Relaxed structures from a DFT study of As on Si's site at the threading edge (a-type) dislocation in SiC (P63mc)

They can include metastable forms and reference structures, such as a clean host or a free molecule. Learned potentials proposed many of the starting structures, and made any amorphous part.

The defect in the dipole's cell (AsC240Si239, net moment 1 μB), relaxed in r2SCAN:
480
Lattice="13.9724 -16.1839 0.0157 16.7774 16.1839 -0.0009 0 0 10.0766" pbc="T T T"
Si 3.01 -3.277 0.006
Si 8.898 -3.332 0.01
Si 11.844 -3.197 0.009
Si 9.935 -0.52 0.007
Si 12.945 -0.441 0.006
Si 15.999 -0.38 0.011
Si 4.056 2.114 0.01
Si 7.646 2.106 0.023
Si 21.187 5.175 0.012
Si 19.654 7.712 0.004
Si 16.818 13.041 0
Si 4.803 -0.776 0.078
Si 7.105 -0.801 0.111
Si 19.123 -0.252 0.1
C 5.955 -3.48 1.85
C 14.859 -13.963 1.898
C 10.437 -11.251 1.889
C 13.504 -11.272 1.897
C 16.636 -11.304 1.906
C 8.995 -8.604 1.885
C 12.038 -8.605 1.892
C 15.118 -8.584 1.899
C 18.236 -8.549 1.905
C 21.332 -8.519 1.907
C 7.48 -6.019 1.878
C 10.497 -5.966 1.888
C 13.524 -5.905 1.895
C 16.611 -5.838 1.898
C 19.759 -5.697 1.908
C 22.895 -5.722 1.902
C 8.898 -3.364 1.886
C 3.024 -3.273 1.888
C 11.839 -3.224 1.897
C 14.867 -3.165 1.898
C 24.634 -3.073 1.903
C 17.992 -3.046 1.904
C 21.383 -2.908 1.877
C 7.28 -0.754 1.94
C 4.672 -0.687 1.927
C 1.844 -0.495 1.874
C 10.014 -0.541 1.885
C 12.937 -0.453 1.89
C 15.916 -0.396 1.893
C 26.581 -0.412 1.896
C 29.614 -0.444 1.895
C 23.594 -0.299 1.877
C 18.844 -0.141 1.903
C 4.117 2.099 1.896
C 7.507 2.064 1.904
C 10.767 2.222 1.893
C 13.865 2.302 1.883
C 25.523 2.313 1.879
C 28.533 2.252 1.89
C 16.834 2.401 1.866
C 22.592 2.447 1.878
C 19.743 2.528 1.862
C 5.822 4.828 1.892
C 8.974 4.9 1.9
C 12.097 4.983 1.891
C 15.153 5.038 1.883
C 24.192 5.009 1.882
C 18.162 5.086 1.879
C 21.183 5.108 1.884
C 22.722 7.632 1.88
C 10.467 7.688 1.891
C 13.564 7.7 1.886
C 16.616 7.706 1.884
C 19.654 7.676 1.881
C 21.2 10.204 1.876
C 18.181 10.32 1.884
C 12.062 10.39 1.885
C 15.144 10.371 1.885
C 16.825 13.026 1.887
C 13.777 13.06 1.887
Si 13.229 -14.859 2.525
Si 11.93 -12.16 2.524
Si 15.027 -12.18 2.522
Si 10.502 -9.494 2.525
Si 13.568 -9.491 2.525
Si 16.674 -9.484 2.525
Si 19.791 -9.493 2.524
Si 8.996 -6.868 2.524
Si 5.946 -6.834 2.523
Si 12.026 -6.838 2.525
Si 15.091 -6.782 2.524
Si 18.211 -6.693 2.524
Si 21.324 -6.651 2.526
Si 4.449 -4.261 2.516
Si 7.45 -4.302 2.517
Si 10.412 -4.214 2.523
Si 13.399 -4.119 2.524
Si 16.493 -4.029 2.524
Si 26.15 -4.009 2.53
Si 22.973 -3.883 2.531
Si 19.697 -3.805 2.535
Si 5.968 -1.781 2.512
Si 8.713 -1.617 2.522
Si 3.192 -1.511 2.533
Si 11.547 -1.437 2.521
Si 14.517 -1.375 2.514
Si 24.979 -1.306 2.53
Si 28.037 -1.348 2.528
Si 17.597 -1.246 2.506
As 21.756 -0.897 2.528
Si 5.731 0.965 2.468
Si 9.28 1.185 2.505
Si 2.384 1.254 2.504
Si 12.425 1.324 2.513
Si 15.454 1.389 2.508
Si 26.951 1.358 2.525
Si 18.366 1.514 2.488
Si 23.979 1.462 2.523
Si 4.216 3.919 2.499
Si 7.421 3.904 2.5
Si 10.588 4.027 2.51
Si 13.675 4.093 2.513
Si 25.661 4.074 2.522
Si 16.691 4.154 2.51
Si 19.685 4.246 2.527
Si 22.656 4.191 2.532
Si 8.927 6.739 2.514
Si 24.23 6.746 2.524
Si 12.032 6.786 2.515
Si 15.1 6.807 2.517
Si 18.133 6.823 2.521
Si 21.182 6.824 2.526
Si 19.667 9.4 2.522
Si 10.478 9.512 2.513
Si 13.59 9.483 2.516
Si 16.645 9.461 2.52
Si 15.267 12.141 2.518
Si 18.272 12.069 2.521
Si 17.078 14.801 2.515
Si 21.124 1.624 2.621
C 5.953 -1.869 4.329
C 13.273 -14.865 4.425
C 11.95 -12.168 4.42
C 15.044 -12.183 4.423
C 10.509 -9.504 4.416
C 13.576 -9.498 4.421
C 16.68 -9.486 4.427
C 19.793 -9.507 4.433
C 8.999 -6.88 4.407
C 12.025 -6.851 4.416
C 5.943 -6.843 4.404
C 15.088 -6.788 4.425
C 18.215 -6.699 4.432
C 21.326 -6.664 4.434
C 4.443 -4.289 4.388
C 7.452 -4.333 4.393
C 10.409 -4.242 4.406
C 13.379 -4.134 4.419
C 16.479 -4.037 4.429
C 26.171 -4.013 4.431
C 22.979 -3.91 4.441
C 19.722 -3.797 4.44
C 8.743 -1.697 4.402
C 3.235 -1.533 4.407
C 11.511 -1.465 4.415
C 14.477 -1.399 4.412
C 28.08 -1.359 4.423
C 17.545 -1.29 4.405
C 25.01 -1.305 4.422
C 21.994 -1.217 4.404
C 5.666 1.052 4.415
C 9.252 1.181 4.422
C 2.418 1.258 4.416
C 12.371 1.312 4.419
C 26.99 1.349 4.419
C 15.394 1.379 4.414
C 23.997 1.432 4.409
C 18.291 1.586 4.397
C 21.118 1.584 4.419
C 4.219 3.928 4.41
C 7.411 3.877 4.414
C 10.573 4.015 4.414
C 13.654 4.079 4.414
C 25.672 4.06 4.415
C 16.668 4.158 4.408
C 22.666 4.185 4.408
C 19.667 4.252 4.405
C 8.92 6.723 4.417
C 24.235 6.743 4.409
C 12.027 6.776 4.415
C 15.093 6.803 4.411
C 18.124 6.823 4.405
C 21.179 6.82 4.403
C 19.664 9.391 4.4
C 10.482 9.5 4.418
C 13.596 9.478 4.413
C 16.649 9.457 4.407
C 15.291 12.133 4.409
C 18.29 12.06 4.401
C 17.126 14.785 4.411
Si 14.887 -13.969 5.046
Si 10.447 -11.262 5.045
Si 13.516 -11.28 5.043
Si 16.641 -11.31 5.039
Si 8.998 -8.612 5.045
Si 12.041 -8.615 5.044
Si 15.119 -8.59 5.043
Si 18.237 -8.561 5.044
Si 21.331 -8.535 5.045
Si 7.477 -6.038 5.043
Si 10.493 -5.984 5.044
Si 13.514 -5.914 5.044
Si 16.604 -5.843 5.045
Si 19.758 -5.716 5.042
Si 22.906 -5.747 5.048
Si 5.951 -3.526 5.047
Si 8.889 -3.422 5.049
Si 3.049 -3.288 5.035
Si 11.812 -3.241 5.043
Si 14.838 -3.172 5.042
Si 24.665 -3.069 5.049
Si 17.973 -3.045 5.049
Si 4.788 -0.705 5.002
Si 12.881 -0.467 5.047
Si 15.857 -0.384 5.046
Si 26.627 -0.419 5.046
Si 23.562 -0.309 5.035
Si 7.496 2.021 5.037
Si 4.115 2.112 5.021
Si 10.741 2.214 5.038
Si 28.564 2.242 5.046
Si 13.826 2.288 5.041
Si 25.537 2.295 5.048
Si 22.59 2.429 5.041
Si 19.725 2.518 5.046
Si 5.821 4.814 5.029
Si 8.965 4.875 5.026
Si 12.086 4.969 5.033
Si 15.138 5.031 5.038
Si 24.199 5.005 5.045
Si 18.149 5.087 5.042
Si 21.178 5.096 5.037
Si 22.719 7.623 5.042
Si 10.468 7.672 5.032
Si 13.563 7.694 5.036
Si 16.614 7.703 5.038
Si 19.652 7.669 5.04
Si 21.198 10.19 5.041
Si 18.19 10.313 5.037
Si 12.073 10.385 5.035
Si 15.157 10.366 5.036
Si 16.858 13.018 5.036
Si 13.812 13.056 5.033
Si 21.414 -2.918 5.059
Si 7.259 -1.019 5.098
Si 9.949 -0.559 5.064
Si 1.92 -0.505 5.057
Si 29.671 -0.453 5.053
Si 18.707 -0.062 5.054
Si 16.783 2.408 5.051
C 14.874 -13.964 6.94
C 13.509 -11.268 6.933
C 16.632 -11.301 6.935
C 10.444 -11.247 6.93
C 9.004 -8.585 6.925
C 12.04 -8.596 6.931
C 15.117 -8.581 6.936
C 18.235 -8.564 6.942
C 21.333 -8.533 6.944
C 7.483 -6.004 6.918
C 10.491 -5.949 6.926
C 13.518 -5.895 6.933
C 16.61 -5.84 6.941
C 19.751 -5.723 6.942
C 22.883 -5.72 6.948
C 5.952 -3.502 6.909
C 8.866 -3.351 6.915
C 3.042 -3.284 6.905
C 11.808 -3.217 6.927
C 14.851 -3.16 6.933
C 17.992 -3.061 6.943
C 24.611 -3.058 6.945
C 5.13 -0.785 6.876
C 6.767 -0.808 6.89
C 2.042 -0.509 6.938
C 9.795 -0.545 6.941
C 12.854 -0.461 6.932
C 29.692 -0.45 6.94
C 15.889 -0.405 6.926
C 26.618 -0.417 6.934
C 18.928 -0.302 6.875
C 23.569 -0.33 6.912
C 4.113 2.118 6.925
C 7.581 2.096 6.935
C 10.786 2.236 6.934
C 28.552 2.25 6.935
C 13.864 2.3 6.931
C 25.528 2.304 6.932
C 16.853 2.372 6.931
C 22.631 2.532 6.904
C 19.739 2.567 6.911
C 5.831 4.807 6.931
C 8.991 4.91 6.922
C 12.104 4.992 6.926
C 15.16 5.036 6.925
C 24.208 5.045 6.924
C 18.159 5.11 6.92
C 21.183 5.16 6.906
C 10.468 7.693 6.928
C 13.567 7.708 6.926
C 16.616 7.721 6.921
C 19.649 7.7 6.915
C 22.724 7.66 6.918
C 21.197 10.216 6.914
C 18.185 10.331 6.916
C 12.059 10.402 6.929
C 15.15 10.383 6.924
C 16.853 13.03 6.919
C 13.789 13.067 6.922
C 21.316 -2.851 6.954
Si 4.578 -2.495 7.546
Si 22.328 0.835 7.55
Si 16.528 -13.105 7.568
Si 13.365 -13.046 7.567
Si 11.993 -10.367 7.564
Si 15.085 -10.384 7.564
Si 18.23 -10.42 7.565
Si 8.964 -10.32 7.566
Si 7.488 -7.719 7.564
Si 10.52 -7.705 7.565
Si 13.566 -7.687 7.564
Si 16.66 -7.661 7.564
Si 19.776 -7.596 7.564
Si 22.877 -7.574 7.568
Si 5.956 -5.187 7.564
Si 8.959 -5.098 7.568
Si 11.962 -5.003 7.563
Si 15.017 -4.959 7.563
Si 18.128 -4.874 7.563
Si 24.496 -4.857 7.566
Si 21.312 -4.758 7.564
Si 7.338 -2.546 7.57
Si 10.239 -2.328 7.565
Si 13.246 -2.251 7.562
Si 16.316 -2.19 7.563
Si 26.269 -2.188 7.566
Si 19.496 -2.053 7.555
Si 23.09 -2.071 7.565
Si 3.76 0.343 7.566
Si 8.081 0.341 7.586
Si 0.57 0.448 7.559
Si 11.221 0.458 7.569
Si 14.275 0.521 7.568
Si 25.178 0.542 7.562
Si 28.224 0.482 7.569
Si 17.27 0.61 7.569
Si 20.109 0.883 7.56
Si 5.84 2.934 7.568
Si 9.12 3.1 7.557
Si 12.27 3.199 7.56
Si 27.082 3.174 7.566
Si 15.309 3.262 7.566
Si 24.129 3.315 7.565
Si 18.251 3.38 7.567
Si 21.194 3.465 7.557
Si 7.387 5.787 7.552
Si 10.518 5.871 7.553
Si 13.612 5.922 7.557
Si 22.715 5.946 7.564
Si 16.643 5.969 7.56
Si 19.661 5.984 7.562
Si 21.19 8.503 7.561
Si 12.023 8.603 7.554
Si 15.101 8.611 7.557
Si 18.145 8.587 7.558
Si 19.73 11.154 7.557
Si 13.641 11.288 7.553
Si 16.709 11.26 7.555
Si 18.428 13.901 7.555
Si 15.39 13.961 7.553
C 8.953 -10.315 9.449
C 7.49 -7.703 9.444
C 5.96 -5.155 9.436
C 4.521 -2.48 9.429
C 7.396 -2.503 9.437
C 3.571 0.372 9.434
C 8.276 0.381 9.442
C 11.33 0.481 9.449
C 17.424 0.613 9.438
C 22.044 0.837 9.447
C 20.402 0.867 9.447
C 15.353 3.277 9.445
C 24.097 3.314 9.44
C 18.296 3.38 9.434
C 21.202 3.511 9.425
C 16.657 5.973 9.446
C 19.666 6.001 9.441
C 22.719 5.963 9.441
C 21.195 8.516 9.442
C 15.1 8.618 9.449
C 18.142 8.594 9.446
C 19.716 11.161 9.446
C 13.623 11.295 9.45
C 16.692 11.27 9.449
C 18.377 13.913 9.446
C 15.341 13.969 9.448
C 14.445 -15.722 9.458
C 16.5 -13.095 9.471
C 13.329 -13.035 9.461
C 11.98 -10.359 9.457
C 15.075 -10.376 9.465
C 18.23 -10.419 9.472
C 10.521 -7.697 9.453
C 13.567 -7.676 9.46
C 16.664 -7.655 9.466
C 19.775 -7.583 9.472
C 22.877 -7.566 9.472
C 8.976 -5.079 9.451
C 11.978 -4.986 9.458
C 15.035 -4.946 9.461
C 18.141 -4.864 9.466
C 24.482 -4.851 9.466
C 21.312 -4.754 9.471
C 10.29 -2.302 9.454
C 13.298 -2.234 9.459
C 16.371 -2.176 9.464
C 26.221 -2.182 9.466
C 23.039 -2.077 9.469
C 19.56 -2.048 9.48
C 14.37 0.537 9.454
C 28.143 0.492 9.459
C 25.058 0.554 9.453
C 5.845 2.896 9.466
C 9.152 3.119 9.464
C 12.31 3.217 9.456
C 27.047 3.186 9.451
C 7.389 5.791 9.459
C 10.528 5.884 9.457
C 13.626 5.933 9.451
C 12.021 8.611 9.452
Si 14.825 -13.958 10.085
Si 13.489 -11.261 10.083
Si 16.616 -11.296 10.086
Si 10.424 -11.238 10.082
Si 8.996 -8.578 10.083
Si 12.035 -8.588 10.082
Si 15.113 -8.574 10.082
Si 18.234 -8.558 10.082
Si 21.332 -8.524 10.085
Si 7.482 -5.982 10.082
Si 10.499 -5.94 10.083
Si 13.528 -5.883 10.081
Si 16.619 -5.829 10.08
Si 19.749 -5.721 10.083
Si 22.884 -5.718 10.08
Si 5.952 -3.438 10.065
Si 14.887 -3.141 10.083
Si 18.025 -3.039 10.083
Si 24.586 -3.047 10.083
Si 21.313 -2.882 10.055
Si 1.912 -0.497 10.068
Si 26.525 -0.403 10.086
Si 29.61 -0.44 10.086
Si 23.388 -0.287 10.084
Si 10.842 2.249 10.079
Si 13.923 2.313 10.075
Si 25.478 2.317 10.076
Si 28.503 2.258 10.082
Si 16.92 2.378 10.069
Si 19.818 2.547 10.075
Si 22.567 2.515 10.081
Si 5.831 4.808 10.069
Si 9.007 4.924 10.076
Si 12.126 5.003 10.075
Si 15.182 5.045 10.075
Si 24.187 5.042 10.081
Si 18.186 5.107 10.079
Si 10.475 7.701 10.071
Si 13.572 7.715 10.073
Si 16.622 7.722 10.077
Si 22.727 7.671 10.081
Si 21.202 10.236 10.079
Si 18.175 10.335 10.078
Si 12.051 10.41 10.069
Si 15.14 10.389 10.074
Si 13.757 13.077 10.073

The defect in the dipole's cell (AsC240Si239, net moment 1 μB), relaxed in r2SCAN:
480
Lattice="13.9724 -16.1839 0.0157 16.7774 16.1839 -0.0009 0 0 10.0766" pbc="T T T"
Si 3.008 -3.279 0.006
Si 8.898 -3.333 0.01
Si 11.844 -3.199 0.009
Si 9.936 -0.521 0.007
Si 12.947 -0.444 0.007
Si 16.001 -0.384 0.012
Si 23.376 -0.296 0.018
Si 4.056 2.112 0.011
Si 7.647 2.105 0.023
Si 21.189 5.173 0.011
Si 16.816 13.039 0
Si 4.801 -0.778 0.078
Si 7.104 -0.802 0.111
Si 19.126 -0.265 0.098
C 5.954 -3.482 1.849
C 14.858 -13.965 1.898
C 10.438 -11.253 1.889
C 13.504 -11.274 1.897
C 16.636 -11.306 1.907
C 8.998 -8.603 1.884
C 12.039 -8.607 1.892
C 15.118 -8.586 1.9
C 18.237 -8.549 1.906
C 21.333 -8.518 1.908
C 7.48 -6.019 1.877
C 10.498 -5.966 1.888
C 13.525 -5.906 1.895
C 16.611 -5.841 1.898
C 19.76 -5.691 1.911
C 22.891 -5.716 1.904
C 8.897 -3.365 1.886
C 3.022 -3.276 1.888
C 11.84 -3.225 1.897
C 14.868 -3.167 1.899
C 17.992 -3.051 1.905
C 24.632 -3.073 1.902
C 21.377 -2.831 1.893
C 7.279 -0.755 1.94
C 4.67 -0.689 1.926
C 1.84 -0.497 1.874
C 10.014 -0.542 1.886
C 12.939 -0.455 1.89
C 15.922 -0.398 1.895
C 26.567 -0.414 1.897
C 29.607 -0.447 1.896
C 23.524 -0.319 1.894
C 18.86 -0.163 1.909
C 4.118 2.097 1.896
C 7.508 2.063 1.905
C 10.769 2.221 1.894
C 13.867 2.3 1.883
C 25.525 2.309 1.877
C 28.534 2.25 1.89
C 16.837 2.395 1.864
C 19.737 2.517 1.858
C 22.624 2.474 1.874
C 5.823 4.827 1.893
C 8.976 4.899 1.9
C 12.099 4.982 1.891
C 15.157 5.033 1.883
C 24.197 5.013 1.881
C 18.17 5.075 1.879
C 21.187 5.106 1.883
C 22.723 7.631 1.88
C 10.466 7.69 1.892
C 13.565 7.698 1.887
C 16.618 7.701 1.883
C 19.655 7.673 1.881
C 21.2 10.202 1.875
C 18.18 10.317 1.883
C 12.06 10.389 1.886
C 15.144 10.368 1.885
C 16.823 13.024 1.886
C 13.775 13.058 1.886
Si 13.228 -14.862 2.525
Si 11.931 -12.162 2.524
Si 15.028 -12.181 2.522
Si 10.503 -9.495 2.524
Si 13.569 -9.493 2.525
Si 16.676 -9.484 2.525
Si 19.792 -9.493 2.525
Si 8.998 -6.868 2.524
Si 5.946 -6.834 2.523
Si 12.027 -6.84 2.525
Si 15.091 -6.784 2.525
Si 18.214 -6.691 2.526
Si 21.322 -6.648 2.528
Si 4.448 -4.262 2.516
Si 7.45 -4.303 2.516
Si 10.412 -4.215 2.523
Si 13.4 -4.121 2.525
Si 16.494 -4.033 2.525
Si 26.147 -4.008 2.531
Si 22.965 -3.874 2.532
Si 19.708 -3.789 2.538
Si 5.967 -1.782 2.511
Si 8.713 -1.617 2.522
Si 3.189 -1.513 2.533
Si 11.548 -1.438 2.521
Si 14.52 -1.378 2.516
Si 28.026 -1.35 2.529
Si 17.6 -1.259 2.512
Si 24.955 -1.302 2.528
Si 5.732 0.963 2.468
Si 9.282 1.184 2.505
Si 2.383 1.252 2.504
Si 12.427 1.321 2.513
Si 15.454 1.383 2.509
As 21.152 1.401 2.542
Si 23.987 1.449 2.519
Si 26.952 1.355 2.525
Si 18.357 1.5 2.487
Si 4.217 3.917 2.5
Si 7.422 3.904 2.5
Si 10.589 4.026 2.51
Si 13.677 4.09 2.514
Si 16.695 4.148 2.511
Si 25.662 4.072 2.521
Si 19.698 4.237 2.529
Si 22.662 4.199 2.533
Si 8.927 6.739 2.514
Si 24.234 6.749 2.522
Si 12.032 6.786 2.516
Si 15.101 6.804 2.517
Si 18.136 6.817 2.52
Si 21.183 6.823 2.525
Si 19.667 9.398 2.522
Si 10.475 9.516 2.515
Si 13.589 9.482 2.516
Si 16.645 9.457 2.519
Si 15.265 12.14 2.517
Si 18.27 12.067 2.521
Si 17.073 14.799 2.515
Si 21.854 -1.026 2.577
C 5.952 -1.871 4.328
C 13.272 -14.868 4.425
C 11.95 -12.171 4.42
C 15.044 -12.186 4.423
C 10.509 -9.505 4.415
C 13.576 -9.5 4.421
C 16.681 -9.488 4.428
C 19.794 -9.508 4.434
C 8.999 -6.881 4.407
C 12.025 -6.852 4.416
C 5.943 -6.844 4.403
C 15.088 -6.791 4.425
C 18.216 -6.7 4.433
C 21.325 -6.663 4.435
C 4.442 -4.291 4.388
C 7.451 -4.334 4.392
C 10.408 -4.242 4.406
C 13.379 -4.136 4.419
C 16.478 -4.041 4.43
C 26.167 -4.012 4.432
C 22.971 -3.904 4.443
C 19.721 -3.795 4.443
C 8.742 -1.697 4.402
C 3.233 -1.536 4.407
C 11.512 -1.466 4.416
C 14.479 -1.402 4.414
C 28.072 -1.361 4.423
C 17.543 -1.296 4.409
C 24.991 -1.303 4.422
C 21.925 -1.174 4.405
C 5.667 1.05 4.415
C 9.254 1.18 4.423
C 2.418 1.256 4.416
C 12.373 1.31 4.419
C 26.989 1.346 4.419
C 15.398 1.373 4.415
C 23.998 1.426 4.406
C 18.302 1.566 4.395
C 21.127 1.608 4.434
C 4.22 3.926 4.41
C 7.412 3.876 4.415
C 10.574 4.013 4.415
C 13.656 4.076 4.414
C 16.673 4.148 4.409
C 25.673 4.057 4.415
C 19.673 4.247 4.404
C 22.669 4.19 4.407
C 8.921 6.722 4.418
C 24.236 6.744 4.408
C 12.027 6.774 4.416
C 15.094 6.798 4.412
C 18.126 6.817 4.404
C 21.18 6.819 4.403
C 19.664 9.388 4.4
C 10.479 9.501 4.42
C 13.595 9.476 4.414
C 16.649 9.453 4.407
C 15.288 12.131 4.409
C 18.288 12.057 4.401
C 17.122 14.783 4.411
Si 14.887 -13.972 5.046
Si 10.448 -11.264 5.045
Si 13.517 -11.282 5.043
Si 16.642 -11.311 5.039
Si 9 -8.612 5.044
Si 12.042 -8.617 5.044
Si 15.119 -8.592 5.043
Si 18.237 -8.561 5.044
Si 21.331 -8.534 5.046
Si 7.477 -6.038 5.043
Si 10.493 -5.984 5.044
Si 13.515 -5.916 5.044
Si 16.604 -5.845 5.046
Si 19.758 -5.711 5.043
Si 22.903 -5.741 5.049
Si 5.95 -3.528 5.047
Si 8.889 -3.422 5.049
Si 3.047 -3.29 5.035
Si 11.812 -3.243 5.043
Si 14.838 -3.176 5.043
Si 17.974 -3.051 5.05
Si 24.657 -3.068 5.048
Si 4.786 -0.707 5.002
Si 12.884 -0.47 5.048
Si 15.865 -0.393 5.046
Si 26.614 -0.422 5.045
Si 23.527 -0.316 5.034
Si 18.744 -0.092 5.045
Si 7.497 2.02 5.038
Si 4.115 2.11 5.021
Si 10.743 2.212 5.038
Si 28.563 2.239 5.047
Si 13.83 2.284 5.042
Si 25.538 2.29 5.048
Si 22.613 2.442 5.044
Si 5.822 4.813 5.03
Si 8.966 4.874 5.027
Si 12.087 4.968 5.034
Si 15.141 5.025 5.038
Si 24.204 5.007 5.045
Si 18.15 5.082 5.041
Si 21.181 5.096 5.039
Si 22.72 7.623 5.042
Si 10.467 7.673 5.032
Si 13.564 7.691 5.036
Si 16.615 7.7 5.038
Si 19.652 7.667 5.04
Si 21.197 10.189 5.041
Si 18.189 10.311 5.036
Si 12.071 10.385 5.035
Si 15.156 10.364 5.036
Si 16.855 13.015 5.036
Si 13.808 13.054 5.033
Si 21.409 -2.89 5.062
Si 7.257 -1.018 5.097
Si 9.95 -0.56 5.064
Si 1.918 -0.507 5.056
Si 29.666 -0.456 5.053
Si 16.79 2.395 5.051
Si 19.713 2.521 5.052
C 14.874 -13.966 6.94
C 13.509 -11.27 6.933
C 16.633 -11.303 6.935
C 10.444 -11.249 6.93
C 9.005 -8.585 6.924
C 12.04 -8.598 6.931
C 15.117 -8.584 6.937
C 18.236 -8.565 6.943
C 21.333 -8.533 6.945
C 7.483 -6.005 6.917
C 10.492 -5.95 6.926
C 13.518 -5.897 6.934
C 16.61 -5.843 6.942
C 19.751 -5.723 6.944
C 22.881 -5.719 6.949
C 5.951 -3.503 6.908
C 8.865 -3.352 6.915
C 3.041 -3.287 6.904
C 11.808 -3.219 6.927
C 14.851 -3.163 6.934
C 17.992 -3.065 6.945
C 24.608 -3.059 6.945
C 5.129 -0.787 6.876
C 6.766 -0.809 6.89
C 2.04 -0.511 6.938
C 9.796 -0.547 6.941
C 12.856 -0.463 6.933
C 29.688 -0.453 6.94
C 15.891 -0.409 6.928
C 26.613 -0.419 6.935
C 18.928 -0.308 6.878
C 23.565 -0.332 6.914
C 4.113 2.116 6.925
C 7.582 2.094 6.935
C 10.788 2.234 6.934
C 28.552 2.247 6.935
C 13.866 2.296 6.932
C 25.528 2.301 6.932
C 16.857 2.365 6.932
C 22.633 2.532 6.904
C 19.741 2.562 6.912
C 5.832 4.806 6.931
C 8.992 4.909 6.923
C 12.106 4.99 6.926
C 15.162 5.032 6.925
C 24.209 5.045 6.923
C 18.161 5.106 6.919
C 21.184 5.158 6.906
C 10.469 7.693 6.928
C 13.568 7.705 6.926
C 16.617 7.718 6.921
C 19.649 7.698 6.915
C 22.725 7.659 6.917
C 21.197 10.214 6.914
C 18.184 10.329 6.916
C 12.058 10.4 6.929
C 15.15 10.38 6.923
C 16.852 13.028 6.919
C 13.787 13.065 6.923
C 21.312 -2.852 6.96
Si 4.577 -2.497 7.546
Si 16.528 -13.107 7.568
Si 13.365 -13.048 7.566
Si 11.994 -10.369 7.564
Si 15.086 -10.386 7.564
Si 18.231 -10.421 7.566
Si 8.967 -10.32 7.566
Si 7.489 -7.72 7.564
Si 10.521 -7.706 7.565
Si 13.566 -7.689 7.564
Si 16.661 -7.664 7.565
Si 19.776 -7.595 7.566
Si 22.876 -7.573 7.569
Si 5.956 -5.188 7.564
Si 8.959 -5.098 7.568
Si 11.963 -5.004 7.563
Si 15.018 -4.962 7.564
Si 18.128 -4.877 7.564
Si 24.494 -4.857 7.566
Si 21.311 -4.754 7.569
Si 7.338 -2.547 7.57
Si 10.239 -2.329 7.565
Si 13.247 -2.254 7.562
Si 16.318 -2.194 7.564
Si 26.265 -2.19 7.566
Si 19.498 -2.059 7.558
Si 23.085 -2.074 7.567
Si 3.759 0.341 7.566
Si 8.081 0.339 7.586
Si 0.568 0.446 7.559
Si 11.222 0.456 7.569
Si 14.279 0.516 7.568
Si 25.172 0.537 7.564
Si 28.22 0.479 7.568
Si 17.277 0.6 7.568
Si 22.329 0.833 7.552
Si 20.11 0.875 7.56
Si 5.841 2.933 7.568
Si 9.121 3.099 7.557
Si 12.272 3.197 7.56
Si 27.082 3.172 7.565
Si 15.312 3.257 7.565
Si 24.133 3.315 7.564
Si 18.251 3.377 7.566
Si 21.196 3.464 7.555
Si 7.388 5.786 7.552
Si 10.518 5.87 7.553
Si 13.613 5.919 7.557
Si 22.717 5.946 7.564
Si 16.644 5.966 7.56
Si 19.661 5.982 7.562
Si 21.19 8.502 7.561
Si 12.023 8.602 7.554
Si 15.101 8.609 7.557
Si 18.145 8.585 7.558
Si 19.729 11.152 7.557
Si 13.64 11.285 7.554
Si 16.708 11.258 7.555
Si 18.426 13.898 7.555
Si 15.387 13.958 7.553
C 8.955 -10.315 9.448
C 7.491 -7.704 9.444
C 5.96 -5.157 9.435
C 4.52 -2.482 9.428
C 7.395 -2.504 9.437
C 3.569 0.37 9.434
C 8.276 0.38 9.442
C 11.331 0.48 9.45
C 17.427 0.609 9.441
C 22.041 0.837 9.448
C 20.403 0.861 9.448
C 27.047 3.184 9.45
C 15.356 3.274 9.445
C 24.101 3.316 9.437
C 18.295 3.377 9.434
C 21.202 3.508 9.423
C 16.66 5.97 9.446
C 19.667 5.998 9.441
C 22.72 5.962 9.441
C 21.196 8.514 9.442
C 15.101 8.615 9.449
C 18.143 8.592 9.445
C 19.716 11.159 9.446
C 13.623 11.293 9.45
C 16.691 11.268 9.449
C 18.376 13.911 9.446
C 15.34 13.967 9.448
C 14.442 -15.724 9.458
C 16.499 -13.097 9.471
C 13.329 -13.037 9.461
C 11.981 -10.36 9.457
C 15.076 -10.378 9.465
C 18.231 -10.421 9.473
C 10.522 -7.697 9.453
C 13.568 -7.678 9.461
C 16.664 -7.657 9.466
C 19.776 -7.583 9.473
C 22.877 -7.566 9.473
C 8.976 -5.08 9.45
C 11.979 -4.987 9.458
C 15.035 -4.948 9.462
C 18.141 -4.866 9.467
C 24.481 -4.852 9.467
C 21.312 -4.75 9.477
C 10.29 -2.304 9.454
C 13.298 -2.236 9.459
C 16.37 -2.179 9.465
C 26.219 -2.184 9.466
C 19.558 -2.053 9.481
C 23.037 -2.079 9.469
C 14.373 0.534 9.455
C 28.139 0.49 9.459
C 25.05 0.552 9.457
C 5.845 2.894 9.466
C 9.154 3.117 9.464
C 12.312 3.215 9.456
C 7.389 5.791 9.46
C 10.53 5.883 9.458
C 13.628 5.93 9.451
C 12.022 8.609 9.453
Si 14.825 -13.96 10.085
Si 13.49 -11.263 10.083
Si 16.617 -11.297 10.086
Si 10.426 -11.239 10.082
Si 8.998 -8.578 10.082
Si 12.036 -8.59 10.082
Si 15.113 -8.576 10.082
Si 18.235 -8.559 10.084
Si 21.333 -8.524 10.086
Si 7.483 -5.983 10.082
Si 10.5 -5.941 10.083
Si 13.528 -5.885 10.082
Si 16.619 -5.831 10.081
Si 19.751 -5.719 10.087
Si 22.882 -5.716 10.081
Si 5.951 -3.44 10.065
Si 14.887 -3.144 10.084
Si 18.024 -3.043 10.084
Si 24.584 -3.048 10.082
Si 21.313 -2.877 10.07
Si 1.909 -0.499 10.068
Si 26.519 -0.405 10.086
Si 29.606 -0.442 10.087
Si 10.843 2.247 10.079
Si 13.924 2.31 10.075
Si 25.479 2.313 10.075
Si 28.503 2.256 10.082
Si 16.92 2.373 10.066
Si 19.816 2.541 10.062
Si 22.573 2.517 10.073
Si 5.832 4.807 10.07
Si 9.008 4.924 10.077
Si 12.127 5.002 10.075
Si 15.184 5.042 10.075
Si 24.19 5.044 10.082
Si 18.188 5.105 10.08
Si 10.475 7.701 10.072
Si 13.572 7.713 10.073
Si 16.623 7.72 10.077
Si 19.655 7.71 10.08
Si 22.728 7.67 10.081
Si 21.202 10.235 10.079
Si 18.175 10.333 10.078
Si 12.05 10.409 10.07
Si 15.14 10.387 10.074
Si 13.755 13.076 10.073
